At the DFT (PBEsol) level, LiYbTe2 [R-3m] shows an elastic stiffness coefficient c13 of 20.60 GPa, an elastic stiffness coefficient c33 of 58.64 GPa, an elastic stiffness coefficient c44 of 20.68 GPa, a Poisson's ratio (Voigt–Reuss–Hill average) of 0.238, a longitudinal wave speed cL in a polycrystal of 3.199 km s⁻¹ and a transverse sound velocity vt of the polycrystalline aggregate of 1.877 km s⁻¹. According to MACE-MPA-0 (machine-learned potential), Fe3Se [Cmcm] has a modulus of rigidity (Hill average) of 30.92 GPa, a polycrystalline Young's modulus (Hill) of 82.64 GPa, a Poisson's ratio (Voigt–Reuss–Hill average) of 0.336, a longitudinal wave speed cL in a polycrystal of 3.998 km s⁻¹, a transverse sound velocity vt of the polycrystalline aggregate of 1.985 km s⁻¹ and a Debye temperature from elastic constants of 281.8 K.